Crystal & Space group & Case & Method & Remark & Result \\
\hline
C_Ta in Al3Ta(110) (Al-terminated, site depth 1.3 Å) & - & C displaced from the lattice site after relaxation & rev-vdW-DF2 & this method missed its lab check on pure metals & formation energy of substitutional C at the Ta site with respect to CH4(g) − 2 H2(g) and Ta(s) 4.19 eV; energy of segregation from the corresponding site 4.0 Å deep to this site (negative if favorable) -0.10 eV \\
an adlayer of CH on Ir(211) & - & 1.09 nm² cell & rev-vdW-DF2 & - & adlayer formation energy per adsorbate at 0.9/nm², with gaseous CH4 and H2 as reference states 0.45 eV; adlayer formation energy per adsorbate at 3.7/nm², with gaseous CH4 and H2 as reference states 0.50 eV; adlayer formation energy per adsorbate at 5.5/nm², with gaseous CH4 and H2 as reference states 0.53 eV; adlayer formation energy per adsorbate at 7.3/nm², with gaseous CH4 and H2 as reference states 0.62 eV; adlayer formation energy per adsorbate at 9.1/nm², with gaseous CH4 and H2 as reference states 0.75 eV; adlayer formation energy per adsorbate at 11.0/nm², with gaseous CH4 and H2 as reference states 0.86 eV \\
polar orthorhombic (Pca21) Hf0.5Zr0.5O2 & - & film orientation (001), biaxial strain -1%, one Hf16Zr16O64 SQS, switching path: uniform, polar ↔ spacer layer swap & r²SCAN & the same calculation in r2SCAN+rVV10 missed its lab check; real films switch at far lower fields & intrinsic switching field from the maximum slope of the energy path, forward 15.2 MV/cm; intrinsic switching field from the maximum slope of the energy path, backward 15.2 MV/cm \\
one chlorine atom on defect-free free-standing single-layer hexagonal BN & - & - & transition-state theory on rev-vdW-DF2 on r2SCAN+rVV10 geometries & not checked against measurements; bonds of the sheet break open; the atom probably desorbs more easily than it passes; rough, by a factor of ten or more; no tunnelling & log10 of the rate constant in s⁻¹ for crossing the barrier through the sheet from the landing site at 25 °C -141.0; log10 of the rate constant in s⁻¹ for crossing the barrier through the sheet from the landing site at 400 °C -56.2 \\
Al2SiO5/GaN(0001) interface with a nearby oxygen vacancy & - & 0.8 Å into the amorphous Al2SiO5 from interface 1, the Ga face, (0001), of GaN against Al2SiO5, total charge +1, reaction: H in the O vacancy → the vacancy + H on a nearby anion & HISS + transition-state theory with a kT/h prefactor & one path at one site in one model; the products have a lower arrangement; not checked against measurements & log10 k_−1 (k_−1 in s⁻¹, reverse step, ZPE-corrected) at 125 °C -2.4; log10 k_−1 (k_−1 in s⁻¹, reverse step, ZPE-corrected) at 400 °C 4.1 \\
a-Al2O3 (7.2 OH/nm²) & - & reaction O-H* + MoOCl4 → O-MoOCl3* + HCl at a full inhibitor layer of aniline (bound by aniline + OH* → C6H6N* + H2O; 4.5 per nm²), supercell area of 1.11 nm² & HSE06-D3(BJ)//r2SCAN+rVV10 & not checked against measurements; one patch of a glass that a learned potential made; the slab has a lower form & overall reaction energy, separated reactants to separated products 1.65 eV \\
monoclinic hafnium oxide & - & hafnium-site scandium, spin-polarized, total moment 2 μB at charge state +1 and 1 μB at charge state 0 & DD-r2SCAN & the same atoms are lower as another defect; the carrier changes its orbital on the way; the host also self-traps holes; from an extrapolated curve; such barriers missed their lab check, and real ones can be far lower & classical hole capture barrier at charge 0 from the configuration coordinate diagram 0.04 eV; hole capture barrier from Marcus theory (initial charge state 0) 0.04 eV \\
a free-standing (101) film of 8 cation layers cut from polar orthorhombic (Pca21) ZrO2 & - & polar axis c, 1×2 cell, with 1 × (F⁻ added on the positive face and O replaced by F on the negative face) per 74 Å² cell & r2SCAN+rVV10 & the same calculation in HSE06 missed its lab check; the k-mesh can miss a band edge & bulk-referenced ionization potential of the positively polarized surface 7.39 eV; bulk-based ionization potential (IP) of the negative polar face 7.51 eV \\
ordered Hf0.5Zr0.5O2 & P21, monoclinic & zirconium-site lanthanum, ordered phase of the alloy & HSE06 & a charge may not be stable; not checked against measurements & zero-phonon line energy E_ZPL for capture of an electron by the defect with charge 0 5.01 eV; Franck–Condon shift for electron capture at charge 0 1.52 eV; mean energy of the phonons coupled to electron capture by a center of charge 0 72 meV; S (Huang–Rhys, lower bound) for e⁻ capture at q = 0 21.2; classical CC-diagram barrier to nonradiative electron trapping by a defect of charge 0 2.00 eV; E_em (radiative e⁻ capture, initial charge 0) 3.48 eV \\
gaseous As(CF3)3 & - & - & PBE0-D3(BJ) & - & interatomic distance between the central arsenic atom and the carbon atom of the ligand 2.021 Å; IAO atomic charge at the As center 0.43 e; atoms-in-molecules (AIM) charge of the central As atom 0.97 e \\
the gas-phase dissociation TeO3⁻ → TeO2⁻ + O & - & - & ωB97M-V//ωB97X-D3(BJ) & not checked against measurements; unsure, as CCSD(T) disagrees & reaction energy for dissociation at 0 K 3.31 eV \\
antipolar orthorhombic (Pbca) ZrO2 with Lu on 3.12% of the cation sites and Nb on 3.12% of the cation sites & - & stress-free, one quasi-random Zr30LuNbO64 cell & r2SCAN+rVV10 & - & average QTAIM atomic charge of Lu 2.22 e; average QTAIM atomic charge of Zr 2.69 e; average QTAIM atomic charge of Nb 2.88 e; average QTAIM atomic charge of O -1.34 e \\
the reaction cyclo[C(CH3)(SiH)CHCHCHCH]* → (MeCp)* + SiH* on Sc/Si-terminated ScSi(010) (axes c < a < b) & - & - & harmonic transition-state theory on r2SCAN+rVV10//rev-vdW-DF2 & the same calculation in rev-vdW-DF2 missed its lab check on barriers; the program warned about an electronic state & log10 k_f(200 °C) in s⁻¹ 9.5; log10 k_f(300 °C) in s⁻¹ 10.0; log10 k_f(400 °C) in s⁻¹ 10.3; log10 of the backward rate constant in site⁻¹ s⁻¹ at 300 °C and unit coverages -5.3 \\
SiICH2CHCH2 adsorbed on Ni/Si-terminated NiSi(010) (axes b < a < c) & - & - & RPBE//rev-vdW-DF2 & the same calculation in rev-vdW-DF2 missed its lab check & ΔE_f [CH4(g)/SiH4(g)/HI(g)/H2(g) reference] 1.47 eV \\
amorphous In-Ga-Zn oxide (In:Ga:Zn = 3:1:2) & - & O atom (bonded to 2 In and 2 Zn at 1.90 to 2.18 Å), defect-free, quenched sample 6 & r2SCAN with semicore states & such values missed their lab check; a learned potential made the glass; the sign means little, as η is near 1 & ¹⁷O C_Q -2.27 MHz \\
the intermediate in the aqueous cleavage of the Si-Cl bond of Si(OSiH3)(OH)2-Cl (a cluster model of SiO2 with leftover Cl) by water (helped by HF) & - & 3 further explicit waters, etchant at 1 mol/L, associative path; at this point: adduct & ωB97M-V/SMD//B3LYP-D4 & - & Si-Cl Wiberg bond order (bond to the leaving group) 0.44; central Si atomic charge (IAO) 1.82 e; leaving Cl atom charge (IAO) -0.62 e \\
La-doped wurtzite GaN with La on 16.7% of cation sites & - & (0001) film, -2% biaxial strain, one Ga40La8N48 SQS, single-domain & LDA & not checked against measurements & 33 component of the piezoelectric stress tensor e 0.75 C/m2; 31 component of the piezoelectric stress tensor e -0.72 C/m2; 15 component of the piezoelectric stress tensor e -0.62 C/m2; substrate-clamped piezoelectric coefficient (e31,f) -1.00 C/m2 \\
Os vacancy on the Al-terminated (111) surface of CsCl-type OsAl & - & ideal surface with the energetically preferred termination & PBEsol & not checked against measurements; may depend on the cell's size; this ideal face wouldn't be stable in equilibrium & ΔE_f^eff vs. stoichiometric bulk at 300 °C -0.71 eV \\
Mo(110), with half a layer of O in threefold hollows (2×1) & - & N atom (bonded to H, C and N; donating an H bond to O) of intact adsorbed 1,2,4-triazole, coverage 0.89 per nm² & r2SCAN ΔSCF on r2SCAN+rVV10 geometries & not checked against measurements & core-level N 1s binding-energy shift (relative to N bonded to H, C and N in gaseous triazole, after adding the adsorbate-free surface's work function) -1.38 eV; initial-state part of the N 1s shift (relative to N bonded to H, C and N in gaseous triazole, after adding the adsorbate-free surface's work function) 1.29 eV; final-state (screening) part of the N 1s shift (relative to N bonded to H, C and N in gaseous triazole, after adding the adsorbate-free surface's work function) -2.67 eV \\
Hf_In with added H near the a-Al2O3/a-In3GaZn2O8 interface & - & at a depth of 2.4 Å in amorphous In3GaZn2O8 from interface 1 & r²SCAN & one site in one model; not checked against measurements & energy change on passivation, atoms exchanged with H2 molecules, Fermi level at midgap of amorphous In3GaZn2O8 (negative if exothermic) -1.50 eV \\
hydrogen-passivated silicon (001) 2×1 surface at −1.5% strain parallel to the surface & - & reaction Ge2H6(g) + H* → GeH3* + GeH4(g) (exchange with a surface group; the molecule's Ge atom gives one of its own H atoms to the leaving group, and takes the surface's) at a surface Si atom, surface supercell of 2.29 nm² & transition-state theory on HSE06-D3(BJ)//r2SCAN+rVV10 & not checked against measurements & base-10 logarithm of the rate constant (s⁻¹) at 800 °C, with the adsorbed state as the initial state 4.9; base-10 logarithm of the rate constant (s⁻¹) at 1000 °C, with the adsorbed state as the initial state 6.3 \\
O interstitial near the amorphous SiO2/amorphous InGaZnO4 interface & - & 3.2 Å into the amorphous InGaZnO4 from interface 2, bonded to 2 In + 1 O at charge +1, bonded to 3 In + 1 Zn at charge -2 & r²SCAN & one site in one model; one charge is only metastable; the glass itself may hold the carrier; includes a wider rearrangement of the stack; the same calculation in HSE06 missed its lab check & E_t − E_v (0/-1), a-InGaZnO4 1.91 eV \\
bare Ru(0001) slab & - & pentakis(dimethylamido)tantalum adsorbed on a full inhibitor layer of acetylacetone (enol) (bound by Hacac → C5H7O2* + ½ H2; 2.5 per nm²), less one molecule per cell,, supercell area of 1.57 nm² & transition-state theory on optB88-vdW//r2SCAN+rVV10 & not checked against measurements; with estimated vibrations & Arrhenius activation energy of molecular desorption at 250 °C 1.16 eV; common logarithm of k_des in s⁻¹ for the molecularly adsorbed species leaving intact at 150 °C 5.8; common logarithm of k_des in s⁻¹ for the molecularly adsorbed species leaving intact at 250 °C 8.5; common logarithm of k_des in s⁻¹ for the molecularly adsorbed species leaving intact at 350 °C 10.2 \\
stack of ZrO2 (monoclinic, (010) orientation) between TiN(001) electrodes with its oxygen content raised by 5.5 atoms/nm² & - & added C atom (bonded to 1 N at 1.34 Å, 2 Ti at 1.94 to 2.11 Å and 1 Zr at 2.38 Å; 0.8 Å outside the electrode's outer plane) at C on O's site (0.8 Å outside the electrode's outer plane) in a stack & LAK ΔSCF on r2SCAN geometries & atoms' shifts narrowly missed their lab check; one small model of the interface; includes a wider rearrangement of the stack; atoms move off their sites; the oxide's binding energies are probably too high & C 1s core-level binding energy referenced to E_F and calibrated against one experimental peak 282.43 eV \\